Relaxed structures from a DFT study of interstitial F at the Al core of the 30° Shockley partial in AlP (F-43m)

They can include metastable forms and reference structures, such as a clean host or a free molecule. Learned potentials proposed many of the starting structures, and made any amorphous part.

The defect in the perfect supercell (Al288FP288, charge -1), relaxed in r2SCAN:
577
Lattice="20.1282 -18.9771 0 20.1282 18.9771 0 0 0 15.4947" pbc="T T T"
P 20.133 -16.606 -0.001
Al 22.368 -15.816 -0.001
P 15.657 -13.443 -0.001
P 22.368 -13.444 -0.001
Al 17.894 -12.653 -0.001
Al 24.605 -12.651 -0.001
P 11.184 -10.281 -0.001
P 17.894 -10.281 -0.001
P 24.605 -10.28 -0.002
Al 13.421 -9.491 -0.001
Al 20.131 -9.491 -0.001
P 13.421 -7.119 -0.001
P 20.13 -7.119 -0.001
Al 8.948 -6.328 -0.001
Al 15.658 -6.329 -0.001
P 8.95 -3.956 -0.001
P 15.658 -3.957 -0.001
Al 4.476 -3.165 -0.001
Al 11.186 -3.165 -0.001
Al 17.895 -3.166 -0.001
P 4.477 -0.793 -0.001
P 11.186 -0.794 -0.001
P 17.895 -0.794 -0.001
Al 0.003 -0.003 -0.001
Al 6.713 -0.003 -0.001
Al 13.423 -0.003 -0.001
P 6.713 2.368 -0.001
P 13.423 2.367 -0.002
Al 8.95 3.16 -0.001
Al 35.784 3.16 -0.002
P 29.076 5.535 -0.001
Al 31.313 6.323 -0.001
P 24.603 8.697 -0.002
Al 26.839 9.487 -0.001
P 26.841 11.859 -0.001
Al 22.368 12.649 -0.002
P 22.37 15.022 -0.001
Al 32.329 -6.257 1.701
Al 19.015 -15.813 1.935
P 25.717 -13.451 1.935
P 19.014 -13.442 1.936
Al 14.539 -12.654 1.935
Al 21.25 -12.652 1.935
P 14.539 -10.281 1.936
P 21.249 -10.28 1.935
P 27.946 -10.297 1.933
Al 10.066 -9.491 1.935
Al 16.776 -9.491 1.936
Al 23.487 -9.489 1.934
P 10.067 -7.118 1.936
P 16.775 -7.119 1.935
P 23.486 -7.118 1.935
Al 12.303 -6.328 1.936
Al 19.013 -6.328 1.935
Al 25.73 -6.332 1.924
P 5.596 -3.955 1.936
P 12.304 -3.956 1.936
P 19.012 -3.956 1.935
P 25.715 -3.957 1.939
Al 7.831 -3.165 1.936
Al 14.541 -3.166 1.935
Al 21.251 -3.166 1.935
Al 27.953 -3.16 1.935
Al 34.688 -3.149 1.947
P 1.123 -0.793 1.936
P 7.832 -0.794 1.936
P 14.541 -0.794 1.936
P 21.25 -0.793 1.935
P 27.957 -0.786 1.939
P 34.678 -0.776 1.933
Al 3.357 -0.003 1.936
Al 10.068 -0.003 1.936
Al 16.778 -0.002 1.935
Al 23.488 -0.003 1.935
Al 30.202 -0.007 1.924
Al 36.908 0.005 1.934
P 3.357 2.368 1.936
P 10.068 2.367 1.936
P 16.777 2.368 1.936
P 23.485 2.37 1.935
P 30.194 2.371 1.935
P 36.908 2.377 1.935
Al 5.593 3.158 1.936
Al 12.304 3.16 1.935
Al 19.012 3.162 1.935
Al 25.723 3.161 1.935
Al 32.43 3.159 1.934
P 12.305 5.528 1.935
P 19.012 5.533 1.935
P 25.721 5.534 1.935
P 32.431 5.534 1.935
Al 7.825 6.317 1.934
Al 14.544 6.314 1.944
Al 21.247 6.325 1.935
Al 27.958 6.324 1.935
P 21.249 8.697 1.936
P 27.957 8.697 1.935
Al 10.058 9.461 1.947
Al 16.775 9.488 1.936
Al 23.484 9.487 1.936
P 23.487 11.86 1.936
Al 19.024 12.649 1.945
Al 25.722 12.65 1.936
P 19.017 15.022 1.935
Al 21.249 15.812 1.935
P 30.139 -7.174 1.988
P 32.464 -3.885 1.987
P 14.549 8.673 1.954
P 16.801 11.858 1.954
P 13.36 11.902 3.774
P 20.132 -16.607 3.873
Al 22.367 -15.817 3.873
P 15.658 -13.443 3.873
P 22.367 -13.445 3.873
Al 17.894 -12.654 3.873
Al 24.604 -12.653 3.872
P 11.184 -10.281 3.872
P 17.894 -10.281 3.873
P 24.602 -10.282 3.872
Al 13.421 -9.491 3.872
Al 20.131 -9.491 3.872
Al 26.841 -9.49 3.87
P 13.421 -7.119 3.872
P 20.129 -7.119 3.872
P 26.822 -7.119 3.879
Al 8.948 -6.328 3.873
Al 15.658 -6.328 3.872
Al 22.368 -6.329 3.87
Al 29.063 -6.337 3.894
P 8.95 -3.956 3.873
P 15.658 -3.957 3.872
P 22.364 -3.956 3.873
P 29.079 -3.957 3.87
P 35.798 -3.958 3.877
Al 4.476 -3.165 3.873
Al 11.186 -3.165 3.873
Al 17.895 -3.165 3.872
Al 24.603 -3.167 3.873
Al 31.318 -3.149 3.892
P 4.477 -0.793 3.873
P 11.186 -0.794 3.873
P 17.895 -0.793 3.873
P 24.604 -0.792 3.873
P 31.307 -0.776 3.879
P 38.025 -0.793 3.872
Al 0.002 -0.003 3.873
Al 6.713 -0.002 3.873
Al 13.423 -0.002 3.873
Al 20.132 -0.002 3.872
Al 26.842 0 3.873
Al 33.549 -0.003 3.87
P 6.713 2.369 3.873
P 13.423 2.367 3.873
P 20.131 2.37 3.872
P 26.839 2.374 3.873
P 33.549 2.373 3.872
Al 8.95 3.162 3.873
Al 15.66 3.158 3.876
Al 22.367 3.161 3.872
Al 29.077 3.161 3.87
Al 35.785 3.16 3.872
P 8.95 5.531 3.872
P 15.662 5.525 3.88
P 22.366 5.534 3.872
P 29.076 5.535 3.872
Al 11.191 6.322 3.875
Al 17.894 6.326 3.874
Al 24.602 6.325 3.872
Al 31.312 6.323 3.872
P 11.192 8.685 3.878
P 17.895 8.695 3.875
P 24.603 8.697 3.872
Al 13.414 9.538 3.858
Al 20.129 9.487 3.874
Al 26.839 9.488 3.872
P 20.14 11.858 3.88
P 26.84 11.86 3.873
Al 15.607 12.64 3.858
Al 22.371 12.65 3.876
P 22.37 15.022 3.873
Al 17.897 15.808 3.875
Al 19.011 -15.818 5.809
P 19.012 -13.445 5.809
P 25.723 -13.444 5.809
Al 14.539 -12.654 5.809
Al 21.249 -12.654 5.809
P 14.539 -10.281 5.809
P 21.247 -10.282 5.809
P 27.959 -10.281 5.809
Al 10.066 -9.49 5.809
Al 16.775 -9.492 5.809
Al 23.485 -9.491 5.809
P 10.068 -7.118 5.809
P 16.774 -7.119 5.809
P 23.477 -7.119 5.812
P 30.199 -7.118 5.817
Al 12.304 -6.328 5.809
Al 19.011 -6.329 5.808
Al 25.715 -6.328 5.812
Al 32.447 -6.338 5.768
P 5.596 -3.955 5.809
P 12.304 -3.956 5.809
P 19.011 -3.957 5.809
P 25.72 -3.954 5.81
P 32.432 -3.959 5.817
Al 7.832 -3.164 5.809
Al 14.541 -3.166 5.809
Al 21.248 -3.165 5.809
Al 27.963 -3.168 5.804
Al 34.667 -3.169 5.806
P 1.122 -0.793 5.809
P 7.832 -0.793 5.81
P 14.541 -0.795 5.809
P 21.249 -0.793 5.809
P 27.957 -0.791 5.81
P 34.667 -0.793 5.809
Al 3.357 -0.002 5.81
Al 10.068 -0.001 5.81
Al 16.778 -0.002 5.81
Al 23.486 -0.002 5.808
Al 30.193 0.006 5.812
Al 36.902 -0.005 5.808
P 3.359 2.37 5.81
P 10.069 2.369 5.81
P 16.778 2.368 5.812
P 23.485 2.371 5.809
P 30.191 2.379 5.811
P 36.904 2.369 5.809
Al 5.595 3.162 5.809
Al 12.306 3.161 5.81
Al 19.013 3.162 5.81
Al 25.721 3.163 5.809
Al 32.43 3.161 5.809
P 12.306 5.529 5.811
P 19.013 5.533 5.811
P 25.721 5.535 5.809
P 32.43 5.535 5.809
Al 7.833 6.326 5.808
Al 14.537 6.339 5.806
Al 21.248 6.325 5.81
Al 27.957 6.326 5.808
P 14.53 8.711 5.798
P 21.249 8.696 5.811
P 27.958 8.698 5.809
Al 10.071 9.489 5.806
Al 16.767 9.494 5.807
Al 23.484 9.487 5.81
P 16.759 11.864 5.798
P 23.488 11.859 5.813
Al 18.997 12.648 5.806
Al 25.723 12.65 5.811
P 19.017 15.021 5.811
Al 21.25 15.811 5.81
P 20.131 -16.608 7.746
Al 22.367 -15.816 7.746
P 15.657 -13.445 7.746
P 22.368 -13.444 7.746
Al 17.893 -12.655 7.746
Al 24.606 -12.652 7.746
P 11.184 -10.28 7.746
P 17.892 -10.282 7.746
P 24.604 -10.28 7.746
Al 13.421 -9.491 7.746
Al 20.13 -9.492 7.746
Al 26.843 -9.487 7.746
P 13.421 -7.119 7.746
P 20.124 -7.12 7.746
P 26.839 -7.116 7.745
Al 8.95 -6.327 7.746
Al 15.658 -6.329 7.746
Al 22.36 -6.328 7.746
Al 29.084 -6.328 7.745
P 8.95 -3.955 7.746
P 15.658 -3.957 7.746
P 22.365 -3.955 7.746
P 29.075 -3.954 7.745
P 35.786 -3.957 7.745
Al 4.477 -3.165 7.746
Al 11.186 -3.164 7.746
Al 17.895 -3.167 7.746
Al 24.605 -3.165 7.745
Al 31.316 -3.171 7.745
P 4.478 -0.793 7.746
P 11.187 -0.793 7.746
P 17.896 -0.795 7.746
P 24.602 -0.791 7.745
P 31.31 -0.792 7.745
P 38.023 -0.794 7.746
Al 0.001 -0.004 7.746
Al 6.713 -0.001 7.746
Al 13.424 -0.002 7.746
Al 20.132 -0.002 7.746
Al 26.84 -0.003 7.745
Al 33.547 -0.006 7.745
P 6.714 2.37 7.746
P 13.424 2.367 7.746
P 20.132 2.37 7.746
P 26.838 2.372 7.746
P 33.548 2.37 7.746
Al 8.951 3.163 7.746
Al 15.658 3.169 7.746
Al 22.368 3.161 7.746
Al 29.073 3.168 7.745
Al 35.784 3.158 7.746
P 8.95 5.534 7.746
P 15.654 5.542 7.745
P 22.368 5.533 7.746
P 29.074 5.54 7.746
Al 11.188 6.328 7.746
Al 17.891 6.33 7.745
Al 24.603 6.325 7.746
Al 31.312 6.324 7.746
P 11.187 8.697 7.745
P 17.889 8.7 7.745
P 24.605 8.697 7.746
Al 13.424 9.498 7.745
Al 20.124 9.489 7.745
Al 26.84 9.487 7.746
P 13.41 11.867 7.745
P 20.121 11.86 7.745
P 26.843 11.86 7.746
Al 15.648 12.643 7.745
Al 22.359 12.649 7.746
P 22.371 15.021 7.746
Al 17.891 15.809 7.746
Al 19.011 -15.818 9.683
P 19.012 -13.445 9.683
P 25.723 -13.444 9.683
Al 14.539 -12.654 9.683
Al 21.249 -12.654 9.683
P 14.539 -10.281 9.683
P 21.247 -10.282 9.682
P 27.959 -10.28 9.683
Al 10.066 -9.49 9.683
Al 16.776 -9.492 9.683
Al 23.485 -9.491 9.683
P 10.068 -7.118 9.683
P 16.774 -7.119 9.683
P 23.477 -7.119 9.68
P 30.199 -7.118 9.673
Al 12.304 -6.328 9.683
Al 19.011 -6.329 9.684
Al 25.714 -6.328 9.678
Al 32.447 -6.338 9.72
P 5.596 -3.955 9.683
P 12.304 -3.956 9.683
P 19.011 -3.957 9.683
P 25.72 -3.954 9.681
P 32.432 -3.959 9.673
Al 7.832 -3.165 9.683
Al 14.541 -3.166 9.683
Al 21.248 -3.165 9.682
Al 27.962 -3.167 9.687
Al 34.667 -3.169 9.684
P 1.122 -0.793 9.682
P 7.832 -0.793 9.683
P 14.541 -0.795 9.683
P 21.249 -0.793 9.683
P 27.956 -0.791 9.681
P 34.667 -0.793 9.683
Al 3.357 -0.002 9.683
Al 10.069 -0.001 9.683
Al 16.778 -0.003 9.681
Al 23.486 -0.002 9.683
Al 30.192 0.006 9.678
Al 36.902 -0.005 9.684
P 3.359 2.37 9.683
P 10.069 2.369 9.683
P 16.778 2.368 9.679
P 23.485 2.371 9.683
P 30.191 2.379 9.68
P 36.904 2.369 9.683
Al 5.595 3.162 9.683
Al 12.306 3.161 9.682
Al 19.013 3.162 9.682
Al 25.721 3.162 9.682
Al 32.43 3.161 9.683
P 12.306 5.529 9.68
P 19.013 5.533 9.68
P 25.721 5.535 9.683
P 32.431 5.535 9.682
Al 7.833 6.327 9.684
Al 14.537 6.339 9.685
Al 21.248 6.325 9.681
Al 27.957 6.326 9.684
P 14.53 8.71 9.692
P 21.249 8.696 9.68
P 27.958 8.698 9.683
Al 10.071 9.489 9.684
Al 16.767 9.494 9.683
Al 23.484 9.487 9.682
P 16.759 11.864 9.692
P 23.488 11.859 9.679
Al 18.998 12.648 9.685
Al 25.723 12.65 9.681
P 19.017 15.021 9.68
Al 21.25 15.811 9.682
P 20.132 -16.607 11.619
Al 22.367 -15.817 11.619
P 15.658 -13.443 11.619
P 22.367 -13.445 11.619
Al 17.894 -12.654 11.62
Al 24.604 -12.653 11.62
P 11.184 -10.281 11.62
P 17.894 -10.281 11.62
P 24.602 -10.282 11.619
Al 13.421 -9.491 11.62
Al 20.131 -9.491 11.62
Al 26.841 -9.489 11.621
P 13.421 -7.119 11.62
P 20.129 -7.119 11.62
P 26.822 -7.118 11.611
Al 8.948 -6.328 11.62
Al 15.658 -6.328 11.62
Al 22.368 -6.328 11.621
Al 29.062 -6.337 11.596
P 8.95 -3.956 11.62
P 15.658 -3.957 11.62
P 22.364 -3.956 11.618
P 29.079 -3.957 11.62
P 35.798 -3.958 11.613
Al 4.476 -3.165 11.619
Al 11.186 -3.165 11.62
Al 17.895 -3.165 11.62
Al 24.603 -3.167 11.618
Al 31.318 -3.148 11.597
P 4.477 -0.793 11.619
P 11.186 -0.794 11.62
P 17.895 -0.793 11.619
P 24.603 -0.792 11.619
P 31.307 -0.775 11.612
P 38.025 -0.793 11.62
Al 0.002 -0.003 11.619
Al 6.713 -0.002 11.619
Al 13.423 -0.003 11.62
Al 20.132 -0.002 11.62
Al 26.842 0 11.619
Al 33.549 -0.003 11.621
P 6.713 2.369 11.619
P 13.423 2.367 11.619
P 20.131 2.37 11.619
P 26.838 2.374 11.618
P 33.549 2.373 11.619
Al 8.95 3.162 11.619
Al 15.66 3.157 11.615
Al 22.367 3.161 11.62
Al 29.077 3.161 11.621
Al 35.785 3.16 11.62
P 8.95 5.531 11.62
P 15.662 5.524 11.61
P 22.366 5.534 11.619
P 29.076 5.535 11.62
Al 11.191 6.322 11.616
Al 17.895 6.325 11.617
Al 24.602 6.324 11.62
Al 31.312 6.323 11.62
P 11.193 8.685 11.613
P 17.896 8.695 11.615
P 24.603 8.697 11.619
Al 13.414 9.537 11.632
Al 20.129 9.486 11.617
Al 26.839 9.488 11.62
P 20.141 11.858 11.61
P 26.84 11.86 11.619
Al 15.608 12.64 11.632
Al 22.371 12.65 11.615
P 22.37 15.022 11.619
Al 17.897 15.808 11.616
P 13.362 11.901 11.714
P 30.139 -7.174 13.5
P 32.464 -3.885 13.502
Al 34.688 -3.148 13.543
Al 14.545 6.313 13.546
P 14.55 8.672 13.536
Al 10.058 9.461 13.543
P 16.802 11.857 13.536
Al 19.024 12.649 13.546
Al 19.015 -15.814 13.557
P 25.717 -13.451 13.556
P 19.014 -13.442 13.556
Al 14.539 -12.654 13.557
Al 21.25 -12.652 13.557
P 14.539 -10.281 13.557
P 21.249 -10.28 13.556
P 27.946 -10.297 13.558
Al 10.066 -9.491 13.557
Al 16.776 -9.491 13.557
Al 23.487 -9.489 13.558
P 10.067 -7.118 13.557
P 16.775 -7.119 13.557
P 23.485 -7.118 13.556
Al 12.303 -6.328 13.557
Al 19.013 -6.328 13.557
Al 25.73 -6.332 13.567
P 5.596 -3.955 13.556
P 12.304 -3.956 13.557
P 19.012 -3.956 13.556
P 25.715 -3.957 13.552
Al 7.831 -3.165 13.557
Al 14.541 -3.165 13.557
Al 21.251 -3.166 13.557
Al 27.953 -3.16 13.556
P 1.123 -0.793 13.556
P 7.831 -0.794 13.556
P 14.541 -0.795 13.557
P 21.25 -0.793 13.556
P 27.957 -0.786 13.552
P 34.678 -0.776 13.558
Al 3.357 -0.003 13.557
Al 10.068 -0.003 13.556
Al 16.778 -0.002 13.556
Al 23.488 -0.003 13.556
Al 30.201 -0.007 13.566
Al 36.909 0.005 13.557
P 3.357 2.368 13.556
P 10.068 2.367 13.556
P 16.777 2.368 13.555
P 23.485 2.37 13.556
P 30.194 2.371 13.556
P 36.908 2.377 13.556
Al 5.593 3.158 13.557
Al 12.304 3.16 13.556
Al 19.012 3.162 13.556
Al 25.722 3.161 13.557
Al 32.43 3.16 13.558
P 12.305 5.528 13.556
P 19.012 5.533 13.556
P 25.721 5.534 13.556
P 32.431 5.534 13.556
Al 7.825 6.317 13.557
Al 21.247 6.325 13.556
Al 27.958 6.324 13.557
P 21.249 8.697 13.556
P 27.958 8.697 13.557
Al 16.776 9.487 13.554
Al 23.484 9.487 13.556
P 23.487 11.86 13.555
Al 25.722 12.65 13.556
P 19.017 15.022 13.556
Al 21.249 15.812 13.556
Al 32.33 -6.257 13.784
Al 26.843 -9.474 15.493
P 26.862 -7.107 15.492
Al 22.369 -6.329 15.493
Al 29.147 -6.322 15.492
F 31.45 -5.639 15.491
P 22.367 -3.956 15.493
P 35.788 -3.959 15.492
P 29.044 -3.933 15.493
Al 24.608 -3.168 15.493
Al 31.329 -3.23 15.492
P 24.605 -0.793 15.493
P 31.309 -0.815 15.492
P 38.027 -0.792 15.493
Al 20.132 -0.002 15.493
Al 26.844 -0.004 15.493
Al 33.535 -0.009 15.493
P 20.131 2.37 15.493
P 26.84 2.371 15.493
P 33.549 2.369 15.493
Al 15.659 3.161 15.493
Al 22.367 3.161 15.493
Al 29.078 3.16 15.493
P 8.949 5.528 15.493
P 15.658 5.529 15.493
P 22.366 5.534 15.493
Al 11.187 6.328 15.493
Al 17.892 6.325 15.493
Al 24.602 6.325 15.493
P 11.189 8.694 15.492
P 17.895 8.695 15.493
Al 13.455 9.431 15.492
Al 20.128 9.489 15.493
P 13.563 11.758 15.491
P 20.135 11.861 15.493
Al 15.719 12.635 15.491
Al 17.89 15.809 15.493
